[HSE06 on r2SCAN geometries] amorphous 3:1:1 indium-gallium-zinc oxide, In atom (bonded to 6 O; 3.39 Å from the defect) at an O vacancy (charge +2; the missing O was bonded to 4 In; nearest metals In at 2.4 Å, Ga at 2.4 Å, In at 2.6 Å, In at 2.7 Å and In at 2.7 Å) (remark: such values missed their lab check, which had only other elements; a learned potential made the glass; the structure isn't a minimum in HSE06): quadrupole coupling C_Q of ¹¹⁵In = 185 MHz